DFT results

Q: What does harmonic transition-state theory on optB88-vdW//rev-vdW-DF2 give for MoOCl4(ads) → MoCl4(ads) + O(ads) on Mo(110) at a B precoverage of 23.2 nm⁻² (1.12 nm² cell) (remark: the same calculation in rev-vdW-DF2 missed its lab check on clean surfaces' barriers; an earlier saddle may be higher; may be too fast, as any rise to the separated fragments isn't counted)?
A: The log10 of the reactive sticking coefficient at 300 °C is 0.0.